Within HSE06, ordered Mo<sub>0.125</sub>W<sub>0.875</sub>N [Imm2, No. 44] (remark: doubtful: it includes the strain energy of another functional's geometry) is found to have an energy of mixing from MoN and WN in the P63/mmc structure of 8.398 meV/atom.